DFT results

At the r²SCAN level, Sn at the Ir(111)/TiN(111) coincidence interface with Ti-terminated TiN (minimum-energy site, areal solute density 1/1.02 nm⁻², commensurate 16:13 surface cells, θ = 13.9°, ε(TiN) = 0.8%, 0.8%) (remark: an idealized interface, with no sites tried inside the TiN) shows a distance from the Sn solute to the nearest Ir atom of 2.74 Å, a Bader charge on the Sn solute atom of 1.09 e, a local magnetic moment of the Sn solute from Hirshfeld analysis of 0.00 Bohr magnetons and a tin solute atomic volume from Voronoi analysis of 15.5 Å3.